Computed values

DFT-HSE06 gives neutral Cᵢ in Cu3 Pt1 Zn4 (space group Pmma, No. 51) (32-atom supercell) a density of states within about 0.4 eV of the Fermi energy of 0.222 states/eV per atom.
DFT-HSE06 predicts that N_O (3-fold site) in Au1 Ca1 O6 Pt2 (space group C2/m, No. 12) (1/18 substitution) has a density of states within about 0.4 eV of the Fermi energy of 0.142 states/eV per atom.
TM predicts that a neutral B interstitial in IrIn5 (space group I4/mcm) (24-atom cell) has a density of states within about 0.4 eV of the Fermi energy of 0.285 states/eV per atom.
optB88-vdW gives Al_Si (3-fold site) in Hf3 Ni2 Si4 (space group C2/m, No. 12) (1/12 substitution) a density of states within about 0.4 eV of the Fermi energy of 0.394 states/eV per atom.
HISS predicts that In1 Pd6 Pt2 (space group Immm, No. 71) has a density of states within about 0.4 eV of the Fermi energy of 0.624 states/eV per atom and an E_mix (ref. Pt₈In and Pd₈In, both I4/mmm) of -5.268 meV/atom.
DFT-HSE06 predicts that Ba2 Ga4 Sn1 Zn3 (space group P4̄m2, No. 115) has a density of states within about 0.4 eV of the Fermi energy of 0.307 states/eV per atom.
DFT-PBEsol predicts that S2 Se1 Si1 Y4 (space group P2/m, No. 10) has a density of states within about 0.4 eV of the Fermi energy of 0.331 states/eV per atom, a G_VRH of 54.30 GPa, an E_Hill of 134.8 GPa and a Poisson's ratio (Voigt–Reuss–Hill average) of 0.241.
DFT-HSE06 gives Bi3 In4 Sb1 Sn4 (space group P4̄3m, No. 215) (remark: doubtful) a density of states within about 0.4 eV of the Fermi energy of 0.227 states/eV per atom.